compound & case & functional & remark & highest occupied level relative to that of the wurtzite phase, aligned at the anions [eV] & shift of the conduction band minimum from its wurtzite-phase value, referenced to the anions [eV] \\
\hline
GaN, layered hexagonal, buckling suppressed by constraint, Y dopant on 8.33% of cation sites & stress-free, one quasi-random Ga44Y4N48 cell & HSE06 on r²SCAN+rVV10 geometries & not checked against measurements & 0.59 & -0.04 \\
Ga₀.₇₅Sc₀.₂₅N, layered hexagonal, buckling suppressed by constraint, Al dopant on 33.3% of cation sites & stress-free, one quasi-random Ga20Al16Sc12N48 cell & HSE06 on r²SCAN+rVV10 geometries & not checked against measurements & 1.04 & 0.02 \\
Li/Sc co-doped zinc-blende ZnO (25% Li and 25% Sc, as fractions of cation sites) & stress-free, one quasi-random Zn24Li12Sc12O48 cell & HSE06 on r²SCAN+rVV10 geometries & not checked against measurements & -0.23 & -0.12 \\
Al₀.₇₅Sc₀.₂₅N, layered hexagonal, buckling suppressed by constraint, Gd dopant on 8.33% of cation sites & stress-free, one quasi-random Al32Sc12Gd4N48 cell & HSE06 on r²SCAN+rVV10 geometries & not checked against measurements; 4f levels left out & 1.15 & -0.58 \\
layered hexagonal (held flat) Al0.75Sc0.25N with Zn on 6.25% of the cation sites and compensating vacancies on 2.08% of the N sites & stress-free, one quasi-random Al33Sc12Zn3N47 cell & HSE06 on r²SCAN+rVV10 geometries & not checked against measurements & 0.95 & -0.09 \\
rocksalt (RS) Al₀.₆₇Sc₀.₃₃N supercell with substitutional doping of 2.08 Ti per 100 cations and 2.08 C per 100 anions & stress-free, one quasi-random Al31Sc16TiCN47 cell & HSE06 on r²SCAN+rVV10 geometries & not checked against measurements & 0.76 & -1.11 \\
magnesium and tantalum co-doped AlN, rocksalt phase, at 16.7% and 8.33% of the cation sites, respectively & stress-free, one quasi-random Al36Mg8Ta4N48 cell & HSE06 on r²SCAN+rVV10 geometries & not checked against measurements & 0.28 & -0.66 \\
h-BN-like bulk GaN (layers kept flat) with 8.33% cation-site Be and 8.33% anion-site O substitution & stress-free, one quasi-random Ga44Be4N44O4 cell & HSE06 on r²SCAN+rVV10 geometries & not checked against measurements & 0.45 & -0.05 \\
scandium-doped zinc blende GaN, 16.7 at.% on the cation sublattice & stress-free, one quasi-random Ga40Sc8N48 cell & HSE06 on r²SCAN+rVV10 geometries & not checked against measurements & -0.04 & -0.08 \\
zinc and tantalum co-doped AlN, rocksalt phase, at 4.17% and 2.08% of the cation sites, respectively & stress-free, one quasi-random Al45Zn2TaN48 cell & HSE06 on r²SCAN+rVV10 geometries & not checked against measurements & 0.68 & -0.27 \\
AlN, layered hexagonal, buckling suppressed by constraint, Y dopant on 33.3% of cation sites & stress-free, one quasi-random Al32Y16N48 cell & HSE06 on r²SCAN+rVV10 geometries & not checked against measurements & 0.94 & -0.42 \\
layered hexagonal Al₀.₇₅Sc₀.₂₅N co-doped with 2.08 cat% Zn and 2.08 cat% Si, held flat & stress-free, one quasi-random Al34Sc12SiZnN48 cell & HSE06 on r²SCAN+rVV10 geometries & not checked against measurements & 1.04 & -0.40 \\
neodymium-doped zinc blende GaN, 8.33 at.% on the cation sublattice & stress-free, one quasi-random Ga44Nd4N48 cell & HSE06 on r²SCAN+rVV10 geometries & not checked against measurements; 4f levels left out & -0.07 & -0.12 \\
boron-doped Al₀.₆₇Sc₀.₃₃N, rocksalt phase, doping level 8.33% of cation sites & stress-free, one quasi-random Al28Sc16B4N48 cell & HSE06 on r²SCAN+rVV10 geometries & not checked against measurements & 0.29 & -0.55 \\
yttrium-doped GaN, rocksalt phase, doping level 50% of cation sites & stress-free, one quasi-random Ga24Y24N48 cell & HSE06 on r²SCAN+rVV10 geometries & not checked against measurements & 0.46 & -0.11 \\
boron-doped Al₀.₇₅Sc₀.₂₅N, rocksalt phase, doping level 8.33% of cation sites & stress-free, one quasi-random Al32Sc12B4N48 cell & HSE06 on r²SCAN+rVV10 geometries & not checked against measurements & -0.06 & -0.32 \\
zinc-blende AlN co-doped with 4.17% Be on the cation sublattice and 4.17% O on the anion sublattice & stress-free, one quasi-random Al46Be2N46O2 cell & HSE06 on r²SCAN+rVV10 geometries & not checked against measurements & -0.15 & -1.26 \\
layered hexagonal (held flat) AlN with La on 16.7% of the cation sites, with the dopants filling adjacent basal planes in turn & stress-free, Al40La8N48 cell & HSE06 on r²SCAN+rVV10 geometries & not checked against measurements & 1.37 & 0.32 \\
Mg/Hf co-doped zinc-blende AlN (4.17% Mg and 4.17% Hf, as fractions of cation sites) & stress-free, one quasi-random Al44Mg2Hf2N48 cell & HSE06 on r²SCAN+rVV10 geometries & not checked against measurements & 0.54 & -1.20 \\
calcium and hafnium co-doped GaN, rocksalt phase, at 25% and 25% of the cation sites, respectively & stress-free, one quasi-random Ga24Ca12Hf12N48 cell & HSE06 on r²SCAN+rVV10 geometries & not checked against measurements & -0.22 & 0.19 \\
layered hexagonal (held flat) Al0.67Sc0.33N with Mg on 8.33% of the cation sites and Hf on 8.33% of the cation sites & stress-free, one quasi-random Al24Sc16Hf4Mg4N48 cell & HSE06 on r²SCAN+rVV10 geometries & not checked against measurements & 0.81 & -0.48 \\
magnesium and hafnium co-doped AlN, rocksalt phase, at 25% and 25% of the cation sites, respectively & stress-free, one quasi-random Al24Mg12Hf12N48 cell & HSE06 on r²SCAN+rVV10 geometries & not checked against measurements & -0.07 & -0.55 \\
AlN, layered hexagonal, buckling suppressed by constraint, Dy dopant on 8.33% of cation sites & stress-free, one quasi-random Al44Dy4N48 cell & HSE06 on r²SCAN+rVV10 geometries & not checked against measurements; 4f levels left out & 1.03 & 0.12 \\
rock salt Al0.83Sc0.17N with La on 2.08% of the cation sites & stress-free, one quasi-random Al39Sc8LaN48 cell & HSE06 on r²SCAN+rVV10 geometries & not checked against measurements & 1.32 & -0.59 \\